Simulation summary

Task: estimate the HSE06 on r2SCAN geometries result for a Ga atom (bonded to 4 O at 1.85 to 1.86 Å) in non-crystalline In–Ga–Zn oxide with [In]:[Ga]:[Zn] = 1:4:1 (no defects, quench #6) (remark: such values missed their lab check; a learned potential made the glass).
Answer: quadrupole coupling C_Q of ⁷¹Ga -11.6 MHz

Task: estimate the HSE06 on r2SCAN geometries result for a Ga atom (bonded to 5 O; 3.93 Å from the defect) at an O vacancy (charge +2; the missing O was bonded to 2 Ga and 1 Zn; nearest metals Ga at 2.7 Å, Ga at 3.2 Å, Ga at 3.3 Å, Zn at 3.4 Å and Ga at 3.5 Å) in amorphous Ga-Zn-O with Ga:Zn = 1:1 (remark: such values missed their lab check; a learned potential made the glass; includes a lasting rearrangement of the glass).
Answer: quadrupole coupling C_Q of ⁷¹Ga 18.7 MHz

Q: What does r2SCAN meta-GGA give for a Ga atom (bonded to 5 O; 3.06 Å from the defect) at interstitial H (charge +1; as a hydroxyl; nearest metals Ga at 2.5 Å, In at 2.6 Å, Ga at 2.6 Å, Ga at 2.7 Å and In at 2.8 Å) in amorphous In-Ga oxide (In:Ga = 1:5) (remark: such values missed their lab check; a learned potential made the glass)?
A: The quadrupole coupling C_Q of ⁷¹Ga is 21.3 MHz and the field-gradient asymmetry η is 0.61.

Q: What does LAK on r2SCAN geometries give for a Ga atom (bonded to 6 O; 2.52 Å from the defect) at interstitial H (charge +1; as a hydroxyl; nearest metals Ga at 2.4 Å, Ga at 2.5 Å, In at 3.0 Å, Ga at 3.2 Å and Ga at 3.3 Å) in amorphous In-Ga oxide (In:Ga = 1:2) (remark: such values missed their lab check; a learned potential made the glass; includes a lasting rearrangement of the glass)?
A: The quadrupole coupling C_Q of ⁷¹Ga is 12.4 MHz.

Task: estimate the r2SCAN meta-GGA result for a Ga atom (bonded to 6 O; to 5 O without the defect; 2.44 Å from the defect) at interstitial H (charge -1; as a hydroxyl; nearest metals Ga at 2.4 Å, Ga at 2.6 Å, Zn at 2.6 Å, Zn at 2.8 Å and Zn at 3.0 Å) in amorphous Ga-Zn-O with Ga:Zn = 1:2 (remark: such values missed their lab check; a learned potential made the glass; metals trap two of the electrons, and in HSE06 such forms are almost never as stable as charge +1; the sign means little, as η is near 1).
Answer: quadrupole coupling C_Q of ⁷¹Ga -15.1 MHz and field-gradient asymmetry η 0.90

Task: estimate the HSE06 on r2SCAN geometries result for a Ga atom (bonded to 4 O; 3.13 Å from the defect) at an O vacancy (charge +2; the missing O was bonded to 1 In and 1 Ga; nearest metals In at 2.3 Å, Zn at 2.9 Å, Ga at 3.1 Å, In at 3.2 Å and In at 3.3 Å) in amorphous InGaZnO₄ cooled from the melt at 3 K/ps (remark: such values missed their lab check; a learned potential made the glass; includes a lasting rearrangement of the glass).
Answer: quadrupole coupling C_Q of ⁷¹Ga 22.7 MHz

Q: What does r2SCAN meta-GGA give for a Ga atom (bonded to 5 O; 2.27 Å from the defect) at interstitial H (charge +1; as a hydroxyl; nearest metals Ga at 2.3 Å, Zn at 2.6 Å, Zn at 2.6 Å, Ga at 3.0 Å and Zn at 3.3 Å) in amorphous Ga-Zn-O with Ga:Zn = 2:1 (remark: such values missed their lab check; a learned potential made the glass)?
A: The quadrupole coupling C_Q of ⁷¹Ga is 11.8 MHz and the field-gradient asymmetry η is 0.86.

Q: What does HSE06 on r2SCAN geometries give for a Ga atom (bonded to 5 O; 3.73 Å from the defect) at an O vacancy holding one H (charge +1; as H on metal; the missing O was bonded to 2 Ga and 2 Zn; nearest metals Zn at 1.7 Å, Ga at 1.9 Å, Ga at 2.3 Å, Zn at 2.4 Å and Ga at 3.4 Å) in amorphous In-Ga-Zn oxide (In:Ga:Zn = 1:3:2) (remark: such values missed their lab check; a learned potential made the glass)?
A: The quadrupole coupling C_Q of ⁷¹Ga is -20.3 MHz.

Q: What does LAK on r2SCAN geometries give for a Ga atom (bonded to 5 O; 2.57 Å from the defect) at interstitial H (charge +1; as a hydroxyl; nearest metals Ga at 2.4 Å, Ga at 2.6 Å, Ga at 2.8 Å, In at 3.1 Å and Zn at 3.1 Å) in amorphous In-Ga-Zn oxide (In:Ga:Zn = 2:1:1) (remark: such values missed their lab check; a learned potential made the glass)?
A: The quadrupole coupling C_Q of ⁷¹Ga is 9.0 MHz.

Task: estimate the LAK on r2SCAN geometries result for a Ga atom (bonded to 5 O; 3.61 Å from the defect) at interstitial H (charge +1; as a hydroxyl; nearest metals Ga at 2.5 Å, In at 2.7 Å, In at 2.7 Å, Ga at 2.8 Å and In at 3.1 Å) in amorphous In-Ga oxide (In:Ga = 1:1) (remark: such values missed their lab check; a learned potential made the glass; the sign means little, as η is near 1).
Answer: quadrupole coupling C_Q of ⁷¹Ga -14.2 MHz

Q: What does LAK on r2SCAN geometries give for a Ga atom (bonded to 4 O; to 5 O without the defect; 3.02 Å from the defect) at an O vacancy (charge +2; the missing O was bonded to 2 Ga and 1 Zn; nearest metals Zn at 2.2 Å, In at 2.5 Å, Ga at 2.7 Å, Ga at 3.0 Å and Zn at 3.2 Å) in non-crystalline In–Ga–Zn oxide with [In]:[Ga]:[Zn] = 2:3:1 (remark: such values missed their lab check; a learned potential made the glass)?
A: The quadrupole coupling C_Q of ⁷¹Ga is 17.8 MHz.

Q: What does LAK on r2SCAN geometries give for a Ga atom (bonded to 5 O; to 6 O without the defect; 2.95 Å from the defect) at interstitial H (charge -1; as a hydroxyl; nearest metals Ga at 2.3 Å, Ga at 2.5 Å, Ga at 2.7 Å, Ga at 2.8 Å and Ga at 3.0 Å) in amorphous Ga2O3 (remark: such values missed their lab check; a learned potential made the glass; metals trap two of the electrons; includes a lasting rearrangement of the glass)?
A: The quadrupole coupling C_Q of ⁷¹Ga is 11.7 MHz.

Task: estimate the HSE06 on r2SCAN geometries result for a Ga atom (bonded to 4 O; 3.88 Å from the defect) at an O vacancy (charge 0; the missing O was bonded to 3 Ga; nearest metals Ga at 1.6 Å, Ga at 1.6 Å, Ga at 2.9 Å, Zn at 3.7 Å and Ga at 3.7 Å) in amorphous Ga-Zn-O with Ga:Zn = 5:1 (remark: such values missed their lab check; a learned potential made the glass).
Answer: quadrupole coupling C_Q of ⁷¹Ga 11.7 MHz

Task: estimate the r2SCAN meta-GGA result for a Ga atom (bonded to 4 O; 3.75 Å from the defect) at an O vacancy holding one H (charge -1; as H on metal; the missing O was bonded to 2 In and 2 Zn; nearest metals In at 1.4 Å, In at 2.3 Å, Zn at 2.4 Å, Zn at 3.1 Å and Zn at 3.1 Å) in amorphous In-Ga-Zn oxide (In:Ga:Zn = 2:1:3) (remark: such values missed their lab check; a learned potential made the glass; it may ionize in a larger cell; metals trap two of the electrons, and in HSE06 such forms are almost never as stable as charge +1; the sign means little, as η is near 1).
Answer: quadrupole coupling C_Q of ⁷¹Ga -8.7 MHz and field-gradient asymmetry η 0.99

Q: What does HSE06 on r2SCAN geometries give for a Ga atom (bonded to 4 O at 1.81 to 1.87 Å) in amorphous In-Ga-Zn oxide (In:Ga:Zn = 1:1:2) (defect-free, quenched sample 8) (remark: such values missed their lab check; a learned potential made the glass)?
A: The quadrupole coupling C_Q of ⁷¹Ga is 16.6 MHz.

Q: What does r2SCAN meta-GGA give for a Ga atom (neighbours O at 1.83, 1.88 and 1.94 Å; H at 1.57 Å; nearest metal Zn at 3.04 Å; 1.57 Å from the defect) at an O vacancy with one H 4.2 Å away (charge -1; as H on metal; the missing O was bonded to 1 Ga and 3 Zn; the metals nearest to the vacant site are Zn at 1.4 Å, Zn at 1.4 Å, Zn at 1.6 Å, Zn at 3.4 Å and Zn at 3.4 Å) in non-crystalline In–Ga–Zn oxide with [In]:[Ga]:[Zn] = 1:3:6 (remark: such values missed their lab check; a learned potential made the glass; metals trap two of the electrons, and in HSE06 such forms are almost never as stable as charge +1)?
A: The quadrupole coupling C_Q of ⁷¹Ga is 23.9 MHz and the field-gradient asymmetry η is 0.64.